Simulation summary

* an O vacancy with added 2 H near the interface of amorphous SiO2 on amorphous InGaZnO4 (model 2), 0.4 Å into the amorphous SiO2 from interface 1: r²SCAN (remark: one site in one model; includes a wider rearrangement of the stack; the passivant doesn't stay bonded at the defect; an unsure charge correction; its depth differs with its charge; not checked against measurements) binding energy (positive if bound) relative to 2 separate atoms of interstitial H 5.0 Å into the amorphous SiO2 (Fermi level at the VBM of amorphous InGaZnO4) 1.39 eV